Computed values

TiTaAl, (10-10)-cut slab, approximately 8 Å thick by DFT (PBEsol) → N(E) within ~0.2 eV of EF 0.939 states/eV per atom
Ga3P2As(010) in Cc, 11.7 Å slab by HSE06 hybrid DFT → calculated bandgap energy 1.71 eV
Ta3Mo5(100) in I4/mmm, 11.2 Å slab by mBEEF (remark: doubtful) → N(E) within ~0.2 eV of EF 0.717 states/eV per atom
Co5NiAl6(100) in P2/m, 6.0 Å slab by DFT (PBEsol) → surface energy γ 2.29 J/m^2
TiV5W2 in I4/mmm, Hf dopant on a Ti site, 1 out of 4 by r2SCAN meta-GGA → N(E) within ~0.4 eV of EF 1.350 states/eV per atom
Pd6Cu2Ge in P-62m by r2SCAN meta-GGA → formation energy per atom -0.21 eV atom⁻¹
InAlSe3 in Cmc21 by r2SCAN+D3(BJ) → lattice parameter a 3.925 Å, cell parameter along the b axis 20.28 Å, c lattice constant 6.432 Å, density 4.913 g/cc, average nearest-neighbor distance 2.444 Å, In–neighbour distance averaged over the 6 closest atoms 2.755 Å
Ti2CF2 in P-3m1, neutral C vacancy, 35-atom cell, from the pure elements by rVV10 → formation energy E_f 2.95 eV
Ir3RhAl4 in I4/mmm, Pb substituting for Al, 1 in 16 by MACE-MPA-0 (machine-learned potential) → substitutional energy 4.32 eV
SrMg2Ir2, (100) film, about 11 Å thick (on the ordered crystal's own axes), with Co for the outermost Ir by HISS → calculated bandgap energy 0.00 eV
MnCo3 in I4/mmm, (100) surface, 5.2 Å film by HSE06 hybrid DFT → calculated bandgap energy 0.00 eV
TiSn2S2Se4 in P-3m1, P dopant on a Se site (next to 3 Ti), 1 out of 16 by HSE06+D3(BJ) → calculated maximum bandgap in the neighbourhood of the Fermi energy 0.438 eV, calculated HOMO-LUMO energy gap ΔEHL 0.000 eV